{"compound": "molybdenum monoarsenide", "space_group": "P-6m2", "method": "DFT (LDA)", "density of electronic states g(E) within roughly 0.2 eV on either side of the Fermi level [states/eV per atom]": 0.478, "avg. Fermi velocity vF [10⁵ m/s]": 5.253}
{"compound": "Tl3OAt", "space_group": "P63/mmc", "system": "neutral At interstitial, 30-atom cell, from the pure elements", "method": "r2SCAN+D3(BJ)-ATM", "remark": "doubtful: it includes the strain energy of another functional's geometry", "E_f [eV]": 1.56}
{"compound": "KInH", "space_group": "R-3m", "system": "(11-20) surface plane, 5.1 Å thick layer", "method": "DFT-HSE06", "remark": "doubtful: it includes the strain energy of another functional's geometry", "surface energy [J m⁻²]": 0.32}
{"compound": "Ti2PdS6", "space_group": "P-1", "system": "two-dimensional (2D) nanosheet, layer number N = 1", "method": "HSE06+D3", "average nearest-neighbor distance ⟨dNN⟩ [Å]": 2.280, "out-of-plane distance between the outermost atoms [Å]": 3.461, "a-axis lattice constant [Å]": 3.226, "b lattice parameter [Å]": 9.615}
{"compound": "CsLiTeCl6", "space_group": "P312", "method": "SevenNet-0 (machine-learned potential)", "G_VRH [GPa]": 4.95, "Hill-averaged Young's modulus [GPa]": 13.37, "c11 [GPa]": 23.34, "c12 [GPa]": 13.03, "c13 [GPa]": 11.52, "c33 [GPa]": 17.91}
{"compound": "TaCo4Cu", "space_group": "F-43m", "system": "Li substituting for Cu, 1 in 4", "method": "DFT-r2SCAN", "substitution energy [eV]": 0.08}
{"compound": "Y6Rh5Cu", "space_group": "Cmmm", "system": "(010) surface plane, 21.5 Å thick layer", "method": "r2SCAN+SOC", "remark": "doubtful: it includes the strain energy of another functional's geometry", "surface energy [J m⁻²]": 1.32}
{"compound": "SrMg2Ag4", "space_group": "I4/mmm", "system": "(100) surface plane, 10.7 Å thick layer", "method": "DFT-PBEsol", "calculated band gap [eV]": 0.00}